revTPSS gives Ba4 Cl3 I2 Sb1 (No. 8) (remark: doubtful: it includes the strain energy of another functional's geometry) a mixing energy relative to Ba4SbI5 and Ba4SbCl5 in the C2/m structure of 18.94 meV per atom.